Calculated properties

Compound, Space group, Case, Theory, Remark, Result
SiO2/strained-Si0.75Ge0.25(001) (in-plane lattice constant of Si), -, Si atom (bonded to 2 O at 1.64 to 1.65 Å and 2 Si at 2.31 to 2.33 Å; 0.9 Å into the Si0.75Ge0.25 from the interface) in a stack, PBEsol ΔSCF on HSE06 geometries, atoms' shifts narrowly missed their lab check; one small model of the interface; the alloy is an ordered stand-in; the frozen core made Si's shifts 12% too large in test molecules, ΔE_B(Si 2p) referenced to the average line position inside the Si0.75Ge0.25 1.48 eV; initial-state ΔBE(Si 2p) vs. mean line in the Si0.75Ge0.25 interior 0.77 eV; final-state term of ΔE_B(Si 2p) relative to the mean line in the Si0.75Ge0.25 interior 0.71 eV
reaction SiBr2N(CH3)2* → SiBrN(CH3)2* + Br* on Si-terminated ZrSi2(021) (axes c < a < b), -, -, harmonic transition-state theory on r2SCAN+rVV10//rev-vdW-DF2, "the same calculation in rev-vdW-DF2 missed its lab check on barriers; no saddle, as the path falls straight to the products", "log10 k_fwd (s⁻¹) at 200 °C 10.8; log10 k_fwd (s⁻¹) at 300 °C 11.1; log10 k_fwd (s⁻¹) at 400 °C 11.4; log10 of the reverse rate coefficient in s⁻¹ per surface site at 300 °C, for unit coverages of the reacting species 3.1"
bare W(110), -, "pentakis(dimethylamido)tantalum adsorbed on a full inhibitor layer of (dimethylamino)trimethylsilane (bound by SiMe3(NMe2) → SiC5H14N* + ½ H2; 2.0 per nm²), 1.48 nm² cell", rev-vdW-DF2//r2SCAN+rVV10, not checked against measurements, molecular adsorption energy (negative if bound) -0.54 eV
β-Si3N4(0001) with 6.0 NH2 and 6.0 NH per nm², -, "reaction N-H* + SiH2Cl2 → N-SiHCl2* + H2 (first ligand exchange), 1.50 nm² cell", transition-state theory on HSE06-D3(BJ)//r2SCAN+rVV10 with a ωB97M-V cluster correction, r2SCAN+rVV10 missed its lab check on barriers; other bonds change too, "log_10 r for barrier crossing from the gas phase (r in s⁻¹ per unoccupied site, p = 1 Torr, T = 100 °C) -9.4; log_10 r for barrier crossing from the gas phase (r in s⁻¹ per unoccupied site, p = 1 Torr, T = 200 °C) -7.3; log_10 r for barrier crossing from the gas phase (r in s⁻¹ per unoccupied site, p = 1 Torr, T = 300 °C) -6.0; log_10 r for barrier crossing from the gas phase (r in s⁻¹ per unoccupied site, p = 1 Torr, T = 400 °C) -5.0; decadic logarithm of the unimolecular rate constant (s⁻¹) for reaction of the adsorbed complex at 100 °C -5.6; decadic logarithm of the unimolecular rate constant (s⁻¹) for reaction of the adsorbed complex at 200 °C -1.9"
gaseous GaHMe2, -, name: hydridodimethylgallium, PBE0-D3(BJ)//ωB97X-D3(BJ), not checked against measurements, IP_ad 8.81 eV
reaction Sc(cyclo[C(CH2)CHCHCHCH])* → Sc* + cyclo[C(CH2)CHCHCHCH]* on Al/Sc-terminated Al3Sc(111) precovered with 12.1 N per nm², -, slab area 1.16 × 10⁻¹⁴ cm² per cell, harmonic transition-state theory on RPBE//rev-vdW-DF2, "the surface itself rearranges; the layer rearranges into a lower form than its reference; the layer has a lower arrangement that the search missed; counts from the reactant's rearranged layer; the top may be too high, as its layer is in a higher form than the reactant's; may include a further rebuilding of the surface", log10 k_fwd (s⁻¹) at 200 °C -17.9; log10 k_fwd (s⁻¹) at 300 °C -12.5; log10 k_fwd (s⁻¹) at 400 °C -8.8
wurtzite OZn, -, "As(Zn), direction-averaged, defect charge +1, carrier-phonon scattering not included", r2SCAN + T-matrix and Boltzmann transport, this method missed its lab check on dopants that give free carriers; the defect's scattering is probably a little low, "lattice thermal conductivity κ_L (300 K, 1e17 defects/cm³) 48.0 W/(m K); phonon thermal conductivity at 300 K and a defect density of 1 × 10¹⁸ cm⁻³ 47.3 W/(m K); κ_L at 300 K with 1 × 10¹⁹ defects/cm³ 42.2 W/(m K); κ_L at 300 K with 1 × 10²⁰ defects/cm³ 24.6 W/(m K); phonon heat conductivity for 1 × 10²¹ defects per cubic centimeter at 300 K 8.12 W/(m K)"
amorphous indium gallium zinc oxide with an atomic ratio of In:Ga:Zn = 5:1:6, -, "O atom (bonded to 3 In and 1 Zn; 2.64 Å from the defect) at interstitial H (charge -1; as H on metal; nearest metals In at 1.9 Å, Zn at 1.9 Å, Zn at 2.4 Å, In at 2.5 Å and Ga at 3.2 Å)", r2SCAN, "such values missed their lab check; a learned potential made the glass; usually not the lowest form at this charge; the sign means little, as η is near 1", oxygen-17 quadrupolar coupling C_Q -2.53 MHz; quadrupole asymmetry parameter η 0.92
Cu, Fm-3m, "C migration by the interstitial mechanism, path: the lowest for long-range travel", PBEsol, -, E_m 1.17 eV
SiO2 film on the Si(111) substrate, -, Si atom (bonded to 3 O at 1.61 to 1.65 Å and 1 Si at 2.45 Å; 1.2 Å from the defect's centre; 5.4 Å into the amorphous SiO2 from the interface) at an O vacancy (charge 0; 5.6 Å into the amorphous SiO2 from the interface) in a stack, HSE06, one small model of the interface, IAO partial charge on Si in the ground state 1.41 e
bare RuAl(110), -, "Cl atom (bonded to Nb) of intact adsorbed NbCl5, coverage 1.00 per nm²", PBEsol ΔSCF on r2SCAN+rVV10 geometries, "its lab check passed, but had no case like this; at best metastable, as a reacted form is lower; a charge-transfer final state, so the main line may lie higher", chlorine 2p3/2 electron binding energy below the Fermi level after calibration against a single experimental peak 197.43 eV
dissociation of adsorbed C2H4 into 2 adsorbed CH2 on Co(0001), -, -, rev-vdW-DF2, -, "carbon–carbon distance in the transition structure (bond being broken) 2.03 Å; magnitude of the imaginary vibrational wavenumber at the saddle point, slab kept rigid 464 1/cm; Q_ads^TS (Bader, net) -0.72 e; ΔE_ZPE‡ for the forward reaction -0.13 eV"
"O3 adsorbed on Ge(100)-(2×1), with one H on each dimer atom", -, "coverage 0.78 per nm², intact", r2SCAN+rVV10, "not checked against measurements; at best metastable, as a reacted form is lower in r2SCAN+rVV10; a bond of the surface opens", ΔE_ads (negative means binding) -2.09 eV
the aqueous reaction CH3COOH + Sn(OH)3(OSn(OH)3) → Sn(OH)3(OC(O)(CH3)) + Sn(OH)4, -, "undissociated molecules at 1 mol/L in pure water, no explicit solvent", LC-ωPBE-D3(BJ)/SMD//B3LYP-D4, checked against only a few measurements, G(products) − G(reactants) at 25 °C 11.7 kJ mol⁻¹
bare Mo(110), -, "MoCl5 adsorbed on a full inhibitor layer of 2,2,6,6-tetramethyl-3,5-heptanedione (enol) (bound by Hthd → C11H19O2* + ½ H2; 1.3 per nm²), less one molecule per cell,, 1.54 nm² cell", r2SCAN+rVV10, not checked against measurements, molecular adsorption energy (negative if bound) -7.27 eV
the gas-phase reaction Ti(NMe2)4(NH3) → Ti(NMe2)4 + NH3, -, -, r2SCAN-D4//PBE0-D3(BJ), not checked against measurements; a ligand is only loosely held, BDE_298 13.7 kJ mol⁻¹
amorphous SiO2 surface bearing 4.1 OH groups per nm², -, "tricarbonyl(2,3-dimethylbutadiene)ruthenium adsorbed on a full inhibitor layer of (dimethylamino)trimethylsilane (bound by SiMe3(NMe2) + H* → SiC3H9* + C2H7N; 2.8 per nm²), 1.45 nm² slab cell, gas phase at 10 Pa", transition-state theory on optB88-vdW//r2SCAN+rVV10, not checked against measurements; one patch of a glass that a learned potential made; the slab has a lower form; with estimated vibrations, "base-10 logarithm of the equilibrium fractional coverage of the intact adsorbate at 250 °C, without reactions -7.9"
MgAl2O4 glass, -, "reaction Al-O + H2O → Al-OH + H-O of one molecule with one Al-O bond, at a representative 1.82 Å Al–O bond, with the attacked Al coordinated by 5 O, and the leaving O by 2 Al and 1 Mg at 98° and 116° to that bond", r2SCAN+rVV10, this method missed its lab check on reaction energies; a learned potential made the glass; other bonds change too; the search is unsure in glasses with a metal; the molecule falls apart with no barrier; includes a lasting rearrangement of the glass, G(products) − G(reactants) at 25 °C with each gas at 1 bar 0.86 eV; G(products) − G(reactants) at 400 °C with each gas at 1 bar 1.53 eV; G(products) − G(reactants) at 900 °C with each gas at 1 bar 2.39 eV
In11La5Ni6, Cmmm, "relaxed using the r2SCAN functional, c the shortest axis and b the longest", HSE06, -, ⟨v_F⟩ 4.37 ×10⁵ m/s
"OH/H2O-terminated GaN(0001) (3:1 ratio, one ligand on every top Ga)", -, "etch step *Ga + *OH + HF(g) → *Ga-F + H2O(g) (HF turning OH into H2O), periodic surface cell, 1.05 nm² in area", r2SCAN+rVV10, "not checked against measurements; a higher saddle may lie on the way; the polar slab has an unscreened field; the saddle covers only a later part of the step; the surface is metastable, as it has a lower form", "energy barrier from the start of the reaction path 0.28 eV; TS energy relative to separated reactants -0.70 eV; highest overall barrier between any state and a later state, with the desorption step counted 0.68 eV"
amorphous indium gallium zinc oxide with an atomic ratio of In:Ga:Zn = 1:3:2, -, "Zn atom (neighbours O at 1.91, 2.01 and 2.05 Å; H at 1.64 Å; nearest metal Ga at 3.00 Å; 1.64 Å from the defect) at an O vacancy holding one H (charge -1; as H on metal; the missing O was bonded to 1 In, 1 Ga and 1 Zn; nearest metals Zn at 1.5 Å, Ga at 1.6 Å, In at 2.4 Å, Ga at 3.1 Å and Zn at 3.3 Å)", LAK ΔSCF on r2SCAN geometries, "not checked against measurements; a learned potential made the glass; the structure isn't a minimum in HSE06; metals trap two of the electrons, and in HSE06 such forms are almost never as stable as charge +1; without the cell's charged background, about 0.2 eV higher per unit of positive charge", Zn 2p core-level binding energy shift relative to the Zn average in the defect-free film -0.33 eV
reaction Ru(EtCp)(dmpd)* → Ru(CH3C(CH)CHC(CH2)CH3)(EtCp)* + H* on Ru(0001) precovered with 7.5 O per nm², -, "1.59 nm² cell, dmpd: 2,4-dimethylpentadienyl", RPBE//rev-vdW-DF2, "the reactant is unbound in this method, so this means little", reaction barrier measured from the adsorbed reactant 1.53 eV
rutile TiO2 with 1 Ti replaced by Al and 1 by Ta in a supercell of 8 formula units, -, "+2% biaxially strained (110) film, most favorable arrangement found, P1 structure, a ≤ b in the ideal rutile setting, single-domain fixed-strain response at 0 K", r2SCAN+rVV10 with PBEsol's Born charges and ε∞, "this method missed its lab check; for one orientation of the dopants; seems to include a switch that may be irreversible; the cell is polar, so this may be a frozen ferroelectric's response; r2SCAN+rVV10 missed a lab check of how strain shifts anatase's soft mode; undoped rutile TiO2 comes out much too soft", out-of-plane ΔP at 1 MV/cm (softer polarity) 17.94 μC cm⁻²; energy-storage density W at 1 MV/cm normal to the film in the softer sense 4.70 J/cm³
one Ti atom filling a single Mo vacancy 0.6 Å beneath the Si-terminated (110) facet of Mo3Si, -, -, r2SCAN+rVV10 on rescaled rev-vdW-DF2 geometries, the same calculation in rev-vdW-DF2 missed its lab check on pure metals, "formation energy of substitutional Ti on the Mo site (referenced to the elemental solids) -1.16 eV; solute segregation energy (zero at the corresponding site 4.1 Å deep, negative where this site is more stable) -0.30 eV"